Within rev-vdW-DF2, a 5-layer stack of WSe2 in AbA CaC BcB AbA BaB stacking (sites lettered from the bottom, anions in capitals) (remark: not checked against measurements) is found to have a valence band maximum with respect to the top-surface vacuum level of -5.008 eV and a conduction-band minimum (CBM) measured from the upper-surface vacuum level of -3.997 eV.
Within rev-vdW-DF2 with spin-orbit coupling, a bilayer of α-In2Se3-type In2S3 (fourfold side down) in AbBcA BaAcB stacking (sites lettered from the bottom, anions in capitals) (remark: not checked against measurements; rough, as the gap is nearly or fully closed; a layer's own planes slip at some shifts, so it may keep its form only by symmetry) is found to have a valence-band maximum (VBM) aligned to the vacuum above the slab (at a fraction 0.29 of the Γ→M line) of -7.188 eV, a fraction of the VBM state localized on layer 1 from the bottom of 0.00 %, a fraction of the VBM state localized on layer 2 from the bottom of 100 %, a CBM energy at the Γ point referenced to the top-surface vacuum level of -7.189 eV, a layer-resolved CBM weight (layer 1, numbered bottom to top) of 90 % and a layer-resolved CBM weight (layer 2, numbered bottom to top) of 10 %.
Within r2SCAN+rVV10, an antiparallel bilayer of BN in Ab Ba stacking (sites lettered from the bottom, anions in capitals) (remark: not checked against measurements) is found to have a VBM relative to the vacuum level above (at 0.95 of the way from Γ to K) of -6.071 eV, a fraction of the VBM state localized on layer 1 from the bottom of 50 %, a fraction of the VBM state localized on layer 2 from the bottom of 50 %, a M-valley conduction band edge Ec relative to the vacuum level on the upper side of -0.977 eV, a layer-resolved CBM weight (layer 1, numbered bottom to top) of 50 % and a layer-resolved CBM weight (layer 2, numbered bottom to top) of 50 %.
Within rev-vdW-DF2 with spin-orbit coupling, a 5-layer stack of WS2 in AbA BcB AbA BcB CaC stacking (sites lettered from the bottom, anions in capitals) (remark: not checked against measurements) is found to have a Γ-point valence band edge referenced to the upper vacuum level of -5.430 eV, a fraction of the VBM state localized on layer 1 from the bottom of 4 %, a fraction of the VBM state localized on layer 2 from the bottom of 21 %, a fraction of the VBM state localized on layer 3 from the bottom of 32 %, a fraction of the VBM state localized on layer 4 from the bottom of 32 % and a fraction of the VBM state localized on layer 5 from the bottom of 10 %.